DFT results

| Compound | Method | Remark | Reaction energy for separately adsorbed reactants and products [eV] |
|---|---|---|---|
| CCHO* → HCO* + C* on Ir(111) | r2SCAN+rVV10//rev-vdW-DF2 | not checked against measurements | -0.31 |